First-principles data

tetragonal CuTl5 [P4/mmm, no. 123]; hybrid DFT (HSE06); theoretical band gap 0.00 eV
TaW3S2Se6 [P-6m2]; rev-vdW-DF2; theoretical band gap 0.00 eV